Simulation summary

## Sr3Hg2Ge2 in Immm, #71
PET-MAD-S 1.6 (machine-learned potential) results
V/N: 30 A^3/atom